{"compound": "P21/c ZrO2 with 6.25% of the cations replaced by Ga, charge-balanced by O vacancies at 1.56% site concentration", "system": "lattice-matched to the polar phase's (111) plane under +1% biaxial strain, own minimum-energy orientation, cation disorder from a single Zr30Ga2O63 SQS", "method": "GGA-PBEsol", "remark": "not checked against measurements", "tr(ε^S)/3 (static, relative)": 22.9, "ε_⊥ at constant strain (long axis ≈55°, twofold axis ≈55° to the film normal, normal within the obtuse monoclinic angle)": 23.9, "average high-frequency dielectric constant ε_∞": 5.45, "lowest principal low-frequency permittivity at constant strain, electronic plus ionic": 21.7, "median principal value of the static relative permittivity tensor, constant strain": 22.6, "largest principal static dielectric constant at fixed strain": 24.5}
{"compound": "dissociative attachment of a free electron to SiCl2Br (gas phase, products SiClBr⁻ and Cl)", "method": "r2SCAN-D4//ωB97X-D3(BJ)", "remark": "not checked against measurements", "0 K thermochemical threshold energy [eV]": 1.67}
{"compound": "reaction Ru(acac)3* + O* → Ru(acac)2* + CH3C(O)2CHC(CH3)O* on Ru(10-11)", "system": "acac: acetylacetonate", "method": "harmonic transition-state theory on rev-vdW-DF2", "remark": "this method missed its lab check on barriers; close to its periodic image, so may depend on the cell's size; the barrier may be far too high, as the path may not begin at the reactant's lowest pose; only an estimate, as no saddle converged", "log10 k_fwd (s⁻¹ per site, unit coverages) at 200 °C": -12.2, "log10 k_fwd (s⁻¹ per site, unit coverages) at 300 °C": -7.5, "log10 k_fwd (s⁻¹ per site, unit coverages) at 400 °C": -4.2, "base-10 logarithm of the per-site reverse rate constant in s⁻¹ at 300 °C and unit coverages": -5.2}
{"compound": "Rh", "space_group": "Fm-3m", "system": "densely packed step exposing a triangular microfacet (step B) on the (111) facet, vicinal model: unreconstructed (331), single-height steps, terrace width = 5.4 Å", "method": "LDA on rescaled PBEsol geometries", "remark": "the same calculation in r2SCAN+rVV10 missed its lab check", "energy to form one repeat length of step edge [meV]": 569, "E_step per unit length [meV/Å]": 214.2}
{"compound": "Si3N4", "system": "N primary knock-on atom (PKA), β-Si3N4 structure, PKA off the threefold axes with 3 Si neighbors, 182-atom supercell, 0 K, recoil direction [-0.03 -0.1 0.13 1], 60° from the direction to a bonded neighbor, impact parameter 0.3 Å with the Si atom 3.4 Å ahead, single trajectory, PKA energy 56.3 eV", "method": "r²SCAN", "remark": "not checked against measurements", "max. PE over trajectory frames (perfect lattice taken as zero) [eV]": 42.04}
{"compound": "gaseous [CuH]2", "system": "name: copper monohydride dimer", "method": "ωB97X-D3(BJ)", "harmonic vibrational frequency of mode 1 of 6 (ascending order) [cm^-1]": 181, "harmonic vibrational frequency of mode 2 of 6 (ascending order) [cm^-1]": 365, "harmonic vibrational frequency of mode 3 of 6 (ascending order) [cm^-1]": 573, "harmonic vibrational frequency of mode 4 of 6 (ascending order) [cm^-1]": 1186, "harmonic vibrational frequency of mode 5 of 6 (ascending order) [cm^-1]": 1538, "harmonic vibrational frequency of mode 6 of 6 (ascending order) [cm^-1]": 1824}
{"compound": "TiN(111) with a mixed O/OH termination (O:OH = 2:1) filling all sites of the next N layer", "system": "adsorbed atomic F, areal coverage of 1.08 per square nanometer", "method": "r2SCAN on r2SCAN+rVV10 geometries", "remark": "an idealized termination; a bond of the surface opens", "work function of the adsorbate-covered surface [eV]": 3.76}
{"compound": "fluorine-on-oxygen substitutional defect in amorphous indium-gallium-zinc oxide (In:Ga:Zn molar ratio of 2:1:1)", "system": "site: O, original bond lengths: O–Zn 1.99 and 2.02 Å, O–In 2.15 and 2.17 Å", "method": "DD-PBE0", "remark": "a learned potential made the glass; not checked against measurements; one site in one model", "incorporation energy of ½F2 into the O vacancy (initial charge 0, final charge +1, Fermi energy at the CBM, negative if exothermic) [eV]": -4.37, "incorporation energy of ½F2 into the O vacancy (initial charge +2, final charge +1, Fermi energy at the CBM, negative if exothermic) [eV]": -5.70}
{"compound": "uncharged 180° domain wall in an NbOI2-type monolayer of NbOI2", "system": "at +4% strain along the metal-oxygen chain axis with the other axis held, started within a pair of chains, two walls per 2 cells", "method": "r2SCAN+rVV10", "remark": "not checked against measurements; the wall may be at a saddle, and functionals differ widely", "domain-wall energy per unit length (negative when stripes are favoured) [meV/Å]": 2.44, "max. polar off-centering between DWs divided by the monodomain value": 0.99}
{"compound": "reaction MoI4* + SiH3* → MoI3* + SiH3I* on Si-terminated hexagonal MoSi2(10-11)", "method": "rev-vdW-DF2", "remark": "this method puts whole depositions too far uphill; the surface itself rearranges", "surface reaction energy ΔE, each adsorbate in its own cell [eV]": 0.68}
{"compound": "aqueous-phase silicon–oxygen bond cleavage by H3PO4 in hydrogen silsesquioxane modeled as the SiH3–OSiH3 cluster", "system": "1 M etchant, +3 explicit H2O, direct reaction, no adduct formed", "method": "ωB97M-V/C-PCM//B3LYP-D4", "remark": "this method missed its lab check; a lower path may exist", "ΔG‡ at 25 °C (maximum rise in G from the reactants or any prior minimum) [kJ mol⁻¹]": 68.7, "log10 of the reaction rate per bond in 1/s from the Eyring equation at 25 °C with 1 M etchant": 0.8}
{"compound": "diffusion of the Ge interstitial or interstitialcy along the Σ7 (321)[-111] symmetric tilt grain boundary in diamond-cubic Si", "system": "charge state 0", "method": "GGA-PBEsol", "remark": "not checked against measurements", "defect formation energy difference ΔE_f (segregated minus in bulk Si, negative if bound) [eV]": -2.08}
{"compound": "bilayer of PtSSe (S-Pt-Se from the bottom) on H-MoTe2 in AbA CbA stacking", "system": "sites labeled bottom to top, uppercase for anions and lowercase for cations, strained to the same lattice parameter", "method": "rev-vdW-DF2 with spin-orbit coupling", "remark": "not checked against measurements", "VB maximum position w.r.t. the vacuum above the slab (at 0.20 of the Γ→K segment) [eV]": -4.765, "wavefunction weight on layer 1 from the bottom at the valence band edge E_v [%]": 67, "wavefunction weight on layer 2 from the bottom at the valence band edge E_v [%]": 33, "CB edge position (0.77 of the way from the zone centre to K) vs. top vacuum level [eV]": -4.366, "fraction of the CBM state localized on layer 1 from the bottom [%]": 12, "fraction of the CBM state localized on layer 2 from the bottom [%]": 88}
{"compound": "HfSi2 (hafnium silicide)", "space_group": "Cmcm", "system": "interstitial O (O(i))", "method": "r²SCAN", "relaxation volume V_rel calculated with a supercell of 216 lattice sites [Å3]": 13.5, "nearest defect atom–Si distance [Å]": 1.64, "Bader charge on the O point-defect atom [e]": -1.59}
{"compound": "isolated Ru adatom on Mo(110) under 3% biaxial tensile strain", "method": "RPBE", "remark": "not checked against measurements", "E_a for hopping along the fast-diffusion direction [eV]": 0.650}
{"compound": "amorphous indium-zinc oxide (1:1 In:Zn)", "system": "In atom (neighbours O at 2.09, 2.15, 2.20, 2.28 and 2.35 Å; H at 1.97 Å; nearest metal In at 3.36 Å; 1.97 Å from the defect) at an O vacancy holding one H (charge +1; as H on metal; the missing O was bonded to 4 In; nearest metals In at 2.1 Å, In at 2.1 Å, In at 2.4 Å, In at 2.5 Å and In at 3.6 Å)", "method": "LAK on r2SCAN geometries", "remark": "such values missed their lab check, which had only other elements; a learned potential made the glass", "QCC C_Q for In-115 [MHz]": 197, "electric field gradient asymmetry parameter": 0.71}